First-principles data

the gas-phase reaction W(SiMe3)F5 → WF5 + SiMe3 was studied in a collision-limit estimate on PBE0-D3(BJ) (remark: not checked against measurements), where its log10 of an upper bound on the high-pressure rate constant in s⁻¹ (200 °C) equals -0.3, its log10 of an upper bound on the high-pressure rate constant in s⁻¹ (300 °C) equals 3.2 and its log10 of an upper bound on the high-pressure rate constant in s⁻¹ (400 °C) equals 5.7.
Within LDA on r²SCAN+rVV10 geometries, the 180° polarization domain wall on (21-30) in wurtzite-structure Al0.870B0.130N (IDB*, kink density 1 per 2.5 cells, wall displacement via kink migration, single random-alloy realization, 216 sites) (remark: not checked against measurements) is found to have a wall energy of 325 mJ/m².
Nb-substituted orthorhombic Pca2_1 Hf0.5Zr0.5O2 (Nb on 12.5% of cation sites) compensated by vacancies on 3.12% of cation sites (σ = 0, single SQS configuration, Zr14Hf13Nb4O64) was studied in LDA, where its mean static permittivity (at fixed strain) equals 23.8, its static permittivity along the long axis a (at fixed strain) equals 21.8, its static permittivity along b (at fixed strain) equals 25.4 and its static permittivity along the polar axis c (at fixed strain) equals 24.2.
interstitial O in a stack of amorphous HfO2 and amorphous SiO2 between TiN(001) electrodes with 1.7 more O per nm² (2.0 Å from the electrode's outer plane at interface 2 (with the amorphous SiO2), 8.6×10¹³ per cm²) was studied in r2SCAN (remark: one site in one model), where its number of Bader electrons that the electrode gains from the defect equals -0.85, its length of the O atom's shortest bond, to Ti equals 1.7 Å and its Bader charge of the O atom equals -1.18 e.
Within r²SCAN+rVV10, tricarbonyl(2,3-dimethylbutadiene)ruthenium adsorbed on Si(100)-(2×1), with one OH and one H on each dimer, and every OH on the same side of the row (associative (non-dissociative) adsorption at 0.85 nm⁻²) (remark: not checked against measurements) is found to have an adsorption energy (negative if bound) of -0.70 eV.
Within rev-vdW-DF2, the reaction CH2C(CH2)CO* → CH2CCH2* + CO* on Ru(0001) (remark: this method missed its lab check) is found to have an activation barrier from the adsorbed reactant of 0.43 eV.
An O atom (bonded to 2 Ga and 2 Zn; 3.09 Å from the defect) at an O vacancy holding one H (charge +1; as H on metal; the missing O was bonded to 2 In, 1 Ga and 1 Zn; nearest metals In at 2.0 Å, Zn at 2.2 Å, In at 2.8 Å, Ga at 3.3 Å and Ga at 3.5 Å) in amorphous InGaZnO4 cooled from the melt at 270 K/ps was studied in HSE06 on r²SCAN geometries (remark: such values missed their lab check; a learned potential made the glass; includes a lasting rearrangement of the glass), where its quadrupole coupling C_Q of ¹⁷O equals 3.38 MHz.
Within r²SCAN+rVV10, one Kr atom in amorphous silicon oxycarbide with 9% C and no H (modelled as Si42C10O64) (at one cell's bottleneck, in a ring of 9 Si and 9 O atoms, centred 2.46 Å from the nearest atom of the undisturbed glass, closest contact Kr to O 2.66 Å) (remark: not checked against measurements; the glass is a bond-switching model) is found to have a barrier to permeation (highest point of the easiest path through the glass, relative to the free gas) of 0.86 eV, a barrier to diffusion (highest point of the easiest path through the glass, relative to the lowest site) of 1.19 eV and a zero-point correction to the barrier to permeation of 0.02 eV.
Within RPBE ΔSCF on r²SCAN+rVV10 geometries, a Si atom (bonded to 2 H and 2 N, and to 2 Ru of the surface) of intact adsorbed SiH2(NMe2)2 on bare RuAl(110) surface (adsorbate coverage of 1.00 per nm²) (remark: its lab check passed, but had no case like this; at best metastable, as a reacted form is lower) is found to have a core-level Si 2p3/2 binding energy (from the Fermi level, calibrated to one measured line) of 100.02 eV.
Within HSE06-D3(BJ)//r²SCAN+rVV10, the reaction CH3* + H* → CH4(g) (recombinative desorption) at the two atoms of one dimer (Ge-CH3 and Ge-H) on otherwise hydrogen-terminated Ge(001) 2x1 surface (A = 2.56 nm² per surface cell) (remark: r2SCAN+rVV10 missed its lab check on barriers) is found to have an activation barrier of 2.45 eV and a reverse barrier (from the adsorbed products) of 1.61 eV.
the gas-phase dissociation GeMe2Br2 → GeMe2Br + Br was studied in r²SCAN-D4//ωB97X-D3(BJ) (remark: not checked against measurements), where its bond dissociation energy at 0 K equals 3.60 eV.
the asymmetric 43.1° grain boundary (3 -15 5)/(13 -9 3) (Σ37) in fluorite NiSi2 was studied in r2SCAN, where its radius of the largest interstitial hole, to the nearest nucleus equals 2.52 Å.
Within LDA, polar orthorhombic HfO2 with Ce substituting for 12.5% of the cations (zero pressure, single Hf28Ce4O64 SQS realization, lowest switching path found with all atoms free to move independently, 32 f.u.) (remark: not checked against measurements; its saddle is one of uniform reversal) is found to have a switching barrier of 45.9 meV per formula unit.
Carbon replacing selenium (CSe) in zinc selenide ZnSe (each chemical potential set to the energy per atom of the pure element) was studied in r²SCAN with HSE06 band edges (remark: not checked against measurements), where its formation energy with Fermi level in mid gap equals 5.51 eV and its most stable charge with Fermi level in mid gap equals -1 e.
Y impurity replacing Hf at the 180° DW on (010) in the polar o-phase (Pca2_1) of HfO2 (Pbca-like wall, tetragonal mode reversed, polar layers in registry, charge state -1, defect at (0, 0, 0) in the nonpolar parent cell, one defect per 53 Å² of wall, wall motion with O passing through the cation plane) was studied in LDA on r²SCAN+rVV10 geometries (remark: not checked against measurements), where its barrier for the same area of wall without the defect equals 0.840 eV.
Within HISS, the vacancy-germanium pair (VN–GeSi) in β-Si3N4 (P63/m, hexagonal) (3-fold Si-coordinated N site, mean distance 1.73 Å, total magnetic moment 1 μB for q = 0 and 0 μB for q = -1, metastable configuration for q = -1) is found to have a mass-weighted displacement ΔQ between the charge states (0/-1) of 2.80 amu^½ Å and a largest displacement of an atom between the charge states (0/-1) of 0.27 Å.
Within HSE06, a Si dangling bond with three C back bonds near the interface of SiO2 on 4H-SiC{0001} polar faces (0.8 Å into the 4H-SiC from interface 1, the Si face, (0001), of 4H-SiC against SiO2, Fermi level at the VBM of 4H-SiC, against H2 molecules) (remark: one site in one model; not checked against measurements) is found to have a formation energy from the H-passivated site (charge +1) of -0.37 eV, a formation energy from the H-passivated site (charge 0) of 1.35 eV and a formation energy from the H-passivated site (charge -1) of 4.40 eV.
Within r2SCAN, Mn-for-Co substitution at the Σ11 (113)[1-10] symmetric tilt grain boundary in cubic fluorite-type CoSi2 (on a Co site at a distance of 1.1 Å from the grain boundary plane, 1 solute atom per 0.94 nm² of boundary) (remark: not checked against measurements; the solute relaxes over 1 Å off that site) is found to have a segregation energy from a substitutional site in bulk CoSi2 (negative if bound) of -1.11 eV.
Within HSE06 on r²SCAN+rVV10 geometries, ZrO2:Zn (Pca2₁, 3.12% cation-site substitution, 1.56% of O sites vacant for charge balance) ((111) film, +2% biaxial strain, one Zr31ZnO63 SQS) (remark: not checked against measurements) is found to have a computed band gap (counting any defect levels) of 5.04 eV.
Within LDA + Landauer transport, the B20 CoSi(001) / 7 atomic planes of N-terminated rock-salt TaN(111) / B20 CoSi(001) junction (films in order from the bottom, supercell of 5/12/5 surface cells, strained ≤ 2.7% to match, close-packed rows of each film at 7° then 7° to those of the film below) (remark: the same calculation in r2SCAN missed its lab check on sharp joins of pure metals; an idealized interface; a layer is distorted or partly rebuilt; may not be converged; sensitive to the cell, as the crystal has few channels; its magnetic state is unsure; a lower structure may exist) is found to have a specific resistance of one spin channel alone (spin up) of 77.3 fΩ m² and a specific resistance of one spin channel alone (spin down) of 77.2 fΩ m².
Within RPBE-D3//r²SCAN+rVV10, OH on the bare (111) surface of bixbyite Y2O3 (associative (non-dissociative) adsorption at 0.52 nm⁻²) (remark: not checked against measurements) is found to have an adsorption energy (negative if bound) of -2.31 eV.
Zr_W in free-standing monolayer 2H-WS2 was studied in r²SCAN+rVV10 with spin–orbit coupling (remark: depends on the cell's size; such values missed their lab check), where its transition level above valence band (+1/0) equals -0.23 eV, its transition level below conduction band (+1/0) equals 1.94 eV and its transition level relative to the vacuum level (+1/0) equals -5.95 eV.
the gas-phase dissociative ionization e⁻ + SiMe3(NC4H8) → SiMe2(NC4H8) + CH3⁺ + 2 e⁻ (ligand: pyrrolidino) was studied in ωB97M-V//ωB97X-D3(BJ) (remark: not checked against measurements), where its thermochemical threshold energy at 0 K equals 13.69 eV.
Within r²SCAN+rVV10, the fluorinated α-Al2O3(0001) surface bearing 15.3 bridging F/nm², after 2.9 O/nm² were each substituted by 2 F (surface area of 1.37 nm² per cell) (remark: a rebuilt layer, which a real surface needn't reach; from a provisional projection) is found to have a mean F-Al ICOHP (added F bonded to 2 Al) of -4.97 eV and a mean F-Al bond order ICOBI (added F bonded to 2 Al) of 0.36.
CH3C(CH)CH3(ads) on Rh(111) was studied in RPBE//rev-vdW-DF2 (remark: the same calculation in rev-vdW-DF2 missed its lab check), where its formation energy (against CH4(g) and H2(g)) equals 3.97 eV.
Within PBE0-D3(BJ) on r²SCAN+rVV10 geometries, one CH4 molecule in amorphous SiO2 (densified) (diffusion bottleneck of a single cell, in an Si7O7 ring, centered 1.84 Å from the closest atom of the guest-free glass, closest contact d(H–O) = 1.99 Å) (remark: not checked against measurements; the glass is a bond-switching model) is found to have a barrier to permeation (highest point of the easiest path through the glass, relative to the free gas) of 3.45 eV and a barrier to diffusion (highest point of the easiest path through the glass, relative to the lowest site) of 3.03 eV.
Within r²SCAN on r²SCAN+rVV10 geometries, the 180° polarization domain wall on (10-10) in wurtzite-structure Ga0.917In0.083N (zigzag inversion domain wall IDB*, one random distribution of the alloying elements, 216 sites in the model) (remark: not checked against measurements) is found to have a wall energy of 300 mJ/m² and a mean barrier for the wall to move one step, held flat of 566 mJ/m².
The reaction Pd* + 2 Cl* → Pd vacancy + PdCl2(g) at a top Pd atom (originally bonded to 4 Cl) on (110)-oriented α-PdCl2 (surface area of 1.55 nm² per cell) was studied in HSE06-D3(BJ)//r²SCAN+rVV10 (remark: not checked against measurements; another spin state is close in energy), where its desorption energy of the etch product equals 5.58 eV.
Within ωB97M-V/SMD//B3LYP-D4, the aqueous cleavage of the Ga-N bond of Ga(OH)2(H2O)-NHGa(OH)2(H2O) (a cluster model of GaN) by water (3 further explicit waters, in pure water, hydrolysis) (remark: this method missed its lab check; the metal has fewer neighbors than in many solids, so may react far more easily than its film; the metal may hold too few waters; ωB97M-V's barriers on metals are below measured ones; forms with a further bridge, which can be much lower, were left out) is found to have a gas-phase electronic part of the Gibbs energy barrier at 25 °C of 39.8 kJ/mol, a continuum solvation part of the Gibbs energy barrier at 25 °C of 23.8 kJ/mol, a zero-point part of the Gibbs energy barrier at 25 °C of -5.4 kJ/mol, a thermal enthalpy part of the Gibbs energy barrier at 25 °C of -2.0 kJ/mol and an entropic (-TΔS) part of the Gibbs energy barrier at 25 °C of 4.4 kJ/mol.
gaseous Nb(NtBu)Cl2 (name: (tert-butylimido)dichloroniobium) was studied in ωB97M-V without VV10//ωB97X-D3(BJ), where its dipole moment equals 2.43 D.
Substitutional silver (AgC) in C (Fd-3m, cubic) (minimum-energy configuration at every charge state) was studied in r2SCAN, where its isotropic principal value of the elastic dipole (positive if it expands the crystal) (charge 0) equals 39.7 eV.
the aqueous conversion of [Pb(NO3)2(H2O)2] (square pyramidal, singlet, ligand bound by 3 O) to [Pb(NO3)2(H2O)4] (pentagonal pyramidal, singlet, ligand bound by 2 O) (balanced by liquid water; ligand, in any protonation state: nitrate) was studied in ωB97M-V/SMD//B3LYP-D4 with 12 explicit outer waters and a learned potential's vibrations (remark: not checked against measurements; unsure by about 10 kJ/mol), where its standard Gibbs energy change at 25 °C equals 9.0 kJ/mol.